Computed values

At the HSE06-D3(BJ)//r²SCAN+rVV10 level, the reaction Al* + TMEDA(g) → Al(TMEDA)* (TMEDA = tetramethylethylenediamine) at a top Al atom (originally bonded to 6 F) on α-AlF3(01-12) at its sixfold site (1.92 nm² cell) (remark: not checked against measurements) shows a ligand uptake energy (negative = exothermic) of -2.67 eV. According to rev-vdW-DF2//r²SCAN+rVV10, the reaction Zr* + F* + SiH4(g) → ZrH* + SiH3F(g) at a top Zr atom (originally bonded to 6 F; already out on the surface, 6.4 Å from its lattice site) on surface-fluorinated monoclinic ZrO$_2$($\bar{1}$11) (F coverage: 18.0 atoms/nm²) (surface: rebuilt, cell area: 1.33 nm²) (remark: not checked against measurements; includes a rearrangement of the surface; the surface has many rebuilt forms, and lower ones may exist; the surface is metastable, as it has a lower form) has a ligand uptake energy (negative = exothermic) of 1.20 eV. At the ωB97M-V//r²SCAN+rVV10 level, the reaction Mn* + CH3CN(g) → Mn(CH3CN)* at a top Mn atom (originally bonded to 5 Cl) on MnCl2(10-14) (1.58 nm² cell) (remark: not checked against measurements) shows a ligand uptake energy (negative = exothermic) of -0.86 eV. According to HSE06-D3(BJ)//r²SCAN+rVV10, the reaction Hf(OCH3)3* + F* + Si(CH3)3(OCH3)(g) → Hf(OCH3)4* + SiF(CH3)3(g) at a top Hf atom (originally bonded to 6 F) on HfF4(-111) (1.78 nm² cell) (remark: not checked against measurements; a state may be metastable) has a ligand uptake energy (negative = exothermic) of -0.03 eV.